crystal; space group; case; theory; remark; result
orthorhombic MoTaHf₂Si₂; Pmc2₁; neutral molybdenum-on-hafnium antisite defect (MoHf) (9-fold site), 24 atoms per supercell, pure elements as reference; HSE; doubtful: it includes the strain energy of another functional's geometry; formation energy 2.16 eV
hexagonal ZrHfB₄; P6/mmm; (112̄0) surface plane, 9.4 Å thick; WC; -; density of states within about 0.2 eV of the Fermi level 0.452 states/eV per atom
AlRhFeHf; -; (110) film, ≈9-Å-thick layer; PBEsol+DMFT; -; "largest lasting moment of a d shell in the paramagnet 1.023 μB; largest instantaneous moment of a d shell 1.969 μB; mass enhancement of the quasiparticles 1.720"
rhombohedral perovskite GaLaO₃; -; -; GGA-PBEsol; doubtful; hole mass (harmonic mean over directions) 1.280 m_e
FrKAg2Te2; P-3m1; Bi substituting for Te, 1 in 8; GGA-PBEsol; doubtful: the moment doesn't fit the electron count, so bands are partly filled on this k-mesh; "net spin moment of the cell 0.522 μB; largest spin moment on one atom 0.095 μB"
orthorhombic AuPd₃La₂As₄; C222; yttrium dopant on a lanthanum site (YLa), 1 in every 6 substituted; PET-OMAD-S (machine-learned potential); doubtful: it relaxed to a cell whose proportions differ from the given one's by over 8%; substitution energy 0.73 eV
CdHg2Te3; Pm; Au substituting for Cd (site 1 of 2), 1 in 4; HSE; -; substitution energy 1.59 eV
monoclinic Sn₂Ti₃N₅; C2/m; (100) surface plane, 5.0 Å thick; HSE; -; work function 3.74 eV
trigonal AlGa₃PSb₃; P3m1; -; HSE; -; calculated band gap 0.46 eV
Ba5Cr5O14; P-3m1; Mo substituting for Cr (site 3 of 3), 1 in 5; r²SCAN; not the ground state; "lattice constant a 5.778 Å; lattice constant c 12.16 Å; mean distance from the doped site to its 4 nearest neighbours 1.833 Å; change in volume per atom 3.154 %"
orthorhombic GaInNAs; Pmc2₁; -; PET-OMAD-S (machine-learned potential); -; volume 18.6 Å³/atom
monoclinic LaEuI₄; C2/c; chlorine dopant on an iodine site (ClI) (site 2 of 2), 1 in every 16 substituted; SevenNet-l3i5 (machine-learned potential); -; substitution energy -0.95 eV